Computed values

Q: What does r²SCAN+rVV10 give for a random alloy of Hg0.486Cd0.514Te (F-43m)?
A: The mean nearest-neighbor Hg–Te bond distance is 2.83 Å and the mean nearest-neighbor Cd–Te bond distance is 2.82 Å.

Task: estimate the HSE result for interstitial Ag in Ag3K3As2 (No. 166).
Answer: donor level (+1/0) above Ev 1.61 eV and donor level (+1/0) below Ec 0.03 eV

Task: estimate the HSE result for a substitutionally disordered alloy of AgAl0.25Ga0.75Se2 (No. 122).
Answer: calculated band gap with SOC 1.57 eV and calculated band gap bowing parameter 0.15 eV

Q: What does r²SCAN with HSE06 band edges give for a N dopant on an O site in Li6HoB3O9 (No. 14) (4e (0.35, 0.69, 0.16))?
A: The no. of unpaired electrons for defect charge +1 is 0.00, the no. of unpaired electrons for defect charge 0 is 1 and the no. of unpaired electrons for defect charge -1 is 0.00.

Q: What does r²SCAN+rVV10 with HSE06 band edges give for a Cr dopant on a Bi site in rhombohedral Bi2Te3 (No. 166)?
A: The acceptor level (0/-1) above Ev is 0.84 eV and the acceptor level (0/-1) below Ec is 0.02 eV.

Task: estimate the HSE result for a complex of a S dopant on an O site and an O vacancy in ZnO.
Answer: metastable double donor level (+2/+1) above Ev 1.90 eV, metastable double donor level (+2/+1) below Ec 0.63 eV, metastable donor level (+1/0) above Ev 1.38 eV and metastable donor level (+1/0) below Ec 1.15 eV

Task: estimate the r²SCAN with HSE06 band edges result for interstitial Sr in SrV2O6 (C2/m) (remark: further charges may be stable; The perfect crystal gains by a distortion that a defect or a carrier set off in another calculation, so it is probably unstable at 0 K, and these numbers are for the undistorted form).
Answer: ZPL energy for hole capture by the +1 charge state 3.05 eV, relaxation energy for hole capture in charge state +1 0.84 eV, average phonon energy for hole capture in charge state +1 82 meV, lower-bound estimate of the Huang–Rhys parameter S for hole trapping in charge state +1 10.3, classical activation barrier to radiationless hole capture at a centre of charge +1 1.45 eV and vertical emission energy for radiative hole capture by the +1 state 2.21 eV

Task: estimate the HSE result for a N antisite on the B site in cubic BN.
Answer: double donor level (+2/+1) above Ev 1.51 eV, double donor level (+2/+1) below Ec 4.29 eV, donor level (+1/0) above Ev 2.84 eV, donor level (+1/0) below Ec 2.96 eV, acceptor level (0/-1) above Ev 4.84 eV and acceptor level (0/-1) below Ec 0.96 eV

Q: What does r²SCAN give for the (100) surface of Mg6CrVO8 (P4/mmm) (ending in Mg2CrVO4 over Mg4O4)?
A: The work function is 2.01 eV.

Q: What does r²SCAN+U+rVV10 give for W2Rb3Cl9(10-11) surface (No. 194) (Cl termination above Rb)?
A: The surface relaxation Δz of the outer Cl atoms (relative to the slab center, outward positive) is -0.03 Å.

Task: estimate the r²SCAN result for the (10-10) surface of SrMgAu2Ga2 (P-3m1) (ending in AuGa over AuGa).
Answer: work function 4.37 eV

Q: What does HSE give for FeB2O4(010) surface (No. 2) (O termination above B, from the bulk band edges)?
A: The electron affinity χ is 2.58 eV.